| Crystal | Case | Functional | Remark | Energy to remove 2 Cl atoms to the free-atom limit, Fermi level at the bottom of the Si conduction band [eV] |
|---|---|---|---|---|
| regular Si-Si bond near the interface of SiO2 on Si(001) after nitridation of the SiO2, with 2 Cl atoms added | d_int = 1.2 Å (in Si, from interface #1) | HSE06 | one site in one model; the passivant doesn't stay bonded at the defect; not checked against measurements | 3.29 |